Computed values

- HfMoN2 (P-6m2, no. 187): PBEsol product of resistivity and electron mean free path, averaged over directions 9.432 10⁻¹⁶ Ω m², resistivity–mean free path product in the basal plane 8.646 10⁻¹⁶ Ω m², (ρλ)_c 11.53 10⁻¹⁶ Ω m², Voigt-Reuss-Hill Poisson ratio ν_VRH 0.313, longitudinal acoustic velocity (polycrystalline average) 6.415 km/s, v_t (polycrystal) 3.347 km/s
- HfNbN2 (P-6m2, no. 187): r²SCAN product of resistivity and electron mean free path, averaged over directions 13.52 10⁻¹⁶ Ω m², resistivity–mean free path product in the basal plane 18.78 10⁻¹⁶ Ω m², (ρλ)_c 8.661 10⁻¹⁶ Ω m², Voigt-Reuss-Hill Poisson ratio ν_VRH 0.256, longitudinal acoustic velocity (polycrystalline average) 6.899 km/s, v_t (polycrystal) 3.949 km/s
- Hf2CP (P-3m1, no. 164): PBEsol product of resistivity and electron mean free path, averaged over directions 13.99 10⁻¹⁶ Ω m², resistivity–mean free path product in the basal plane 12.66 10⁻¹⁶ Ω m², (ρλ)_c 17.70 10⁻¹⁶ Ω m², Voigt-Reuss-Hill Poisson ratio ν_VRH 0.310, longitudinal acoustic velocity (polycrystalline average) 5.114 km/s, v_t (polycrystal) 2.683 km/s
- Cu2RhPt (I4/mmm, no. 139): PBEsol product of resistivity and electron mean free path, averaged over directions 5.777 10⁻¹⁶ Ω m², resistivity–mean free path product in the basal plane 5.332 10⁻¹⁶ Ω m², (ρλ)_c 6.934 10⁻¹⁶ Ω m², Voigt-Reuss-Hill Poisson ratio ν_VRH 0.366, longitudinal acoustic velocity (polycrystalline average) 4.773 km/s, v_t (polycrystal) 2.193 km/s
- Ti (P6/mmm, no. 191): r²SCAN product of resistivity and electron mean free path, averaged over directions 19.86 10⁻¹⁶ Ω m², resistivity–mean free path product in the basal plane 19.17 10⁻¹⁶ Ω m², (ρλ)_c 21.40 10⁻¹⁶ Ω m², Voigt-Reuss-Hill Poisson ratio ν_VRH 0.252, longitudinal acoustic velocity (polycrystalline average) 6.747 km/s, v_t (polycrystal) 3.884 km/s [experiment: Ti (P63/mmc): longitudinal speed of sound = 6130 m/s (293 K), transverse speed of sound = 3.19 km/s; Ti (hcp, P63/mmc): Poisson's ratio = 0.33]
- TiAgRu2 (I-4m2): PBEsol product of resistivity and electron mean free path, averaged over directions 11.40 10⁻¹⁶ Ω m², resistivity–mean free path product in the basal plane 9.789 10⁻¹⁶ Ω m², (ρλ)_c 16.97 10⁻¹⁶ Ω m², Voigt-Reuss-Hill Poisson ratio ν_VRH 0.321
- HfZrCO (P3m1): PBEsol product of resistivity and electron mean free path, averaged over directions 21.50 10⁻¹⁶ Ω m², resistivity–mean free path product in the basal plane 31.07 10⁻¹⁶ Ω m², (ρλ)_c 13.31 10⁻¹⁶ Ω m², Voigt-Reuss-Hill Poisson ratio ν_VRH 0.252, longitudinal acoustic velocity (polycrystalline average) 6.194 km/s, v_t (polycrystal) 3.566 km/s
- AgNiSn2 (P-3m1, no. 164): PBEsol product of resistivity and electron mean free path, averaged over directions 10.80 10⁻¹⁶ Ω m², resistivity–mean free path product in the basal plane 9.331 10⁻¹⁶ Ω m², (ρλ)_c 15.74 10⁻¹⁶ Ω m², Voigt-Reuss-Hill Poisson ratio ν_VRH 0.328, longitudinal acoustic velocity (polycrystalline average) 4.119 km/s, v_t (polycrystal) 2.085 km/s
- WNb3 (P4/mmm, no. 123): r²SCAN product of resistivity and electron mean free path, averaged over directions 5.102 10⁻¹⁶ Ω m², resistivity–mean free path product in the basal plane 4.961 10⁻¹⁶ Ω m², (ρλ)_c 5.411 10⁻¹⁶ Ω m², Voigt-Reuss-Hill Poisson ratio ν_VRH 0.421, longitudinal acoustic velocity (polycrystalline average) 4.737 km/s, v_t (polycrystal) 1.746 km/s
- NbTiN2 (P-6m2): PBEsol product of resistivity and electron mean free path, averaged over directions 10.88 10⁻¹⁶ Ω m², resistivity–mean free path product in the basal plane 15.63 10⁻¹⁶ Ω m², (ρλ)_c 6.762 10⁻¹⁶ Ω m², Voigt-Reuss-Hill Poisson ratio ν_VRH 0.269, longitudinal acoustic velocity (polycrystalline average) 8.761 km/s, v_t (polycrystal) 4.923 km/s
- TaWN (P3m1, no. 156): r²SCAN product of resistivity and electron mean free path, averaged over directions 6.478 10⁻¹⁶ Ω m², resistivity–mean free path product in the basal plane 7.035 10⁻¹⁶ Ω m², (ρλ)_c 5.592 10⁻¹⁶ Ω m², Voigt-Reuss-Hill Poisson ratio ν_VRH 0.421, longitudinal acoustic velocity (polycrystalline average) 4.861 km/s, v_t (polycrystal) 1.796 km/s
- TiCuAl4 (I4/mmm, no. 139): PBEsol product of resistivity and electron mean free path, averaged over directions 10.77 10⁻¹⁶ Ω m², resistivity–mean free path product in the basal plane 13.87 10⁻¹⁶ Ω m², (ρλ)_c 7.439 10⁻¹⁶ Ω m², Voigt-Reuss-Hill Poisson ratio ν_VRH 0.273
- MoVC2 (R-3m, no. 166): PBEsol product of resistivity and electron mean free path, averaged over directions 6.001 10⁻¹⁶ Ω m², resistivity–mean free path product in the basal plane 5.999 10⁻¹⁶ Ω m², (ρλ)_c 6.005 10⁻¹⁶ Ω m², Voigt-Reuss-Hill Poisson ratio ν_VRH 0.254, longitudinal acoustic velocity (polycrystalline average) 9.030 km/s, v_t (polycrystal) 5.186 km/s
- TaVN (P3m1, no. 156): PBEsol product of resistivity and electron mean free path, averaged over directions 10.12 10⁻¹⁶ Ω m², resistivity–mean free path product in the basal plane 10.48 10⁻¹⁶ Ω m², (ρλ)_c 9.459 10⁻¹⁶ Ω m², Voigt-Reuss-Hill Poisson ratio ν_VRH 0.277, longitudinal acoustic velocity (polycrystalline average) 6.262 km/s, v_t (polycrystal) 3.476 km/s
- Ru2RhNi (P3m1): PBEsol product of resistivity and electron mean free path, averaged over directions 5.588 10⁻¹⁶ Ω m², resistivity–mean free path product in the basal plane 5.405 10⁻¹⁶ Ω m², (ρλ)_c 5.992 10⁻¹⁶ Ω m², Voigt-Reuss-Hill Poisson ratio ν_VRH 0.302, longitudinal acoustic velocity (polycrystalline average) 6.337 km/s, v_t (polycrystal) 3.376 km/s
- NbMo3 (P4/mmm, no. 123): PBEsol product of resistivity and electron mean free path, averaged over directions 7.489 10⁻¹⁶ Ω m², resistivity–mean free path product in the basal plane 7.443 10⁻¹⁶ Ω m², (ρλ)_c 7.583 10⁻¹⁶ Ω m², Voigt-Reuss-Hill Poisson ratio ν_VRH 0.310, longitudinal acoustic velocity (polycrystalline average) 6.361 km/s, v_t (polycrystal) 3.335 km/s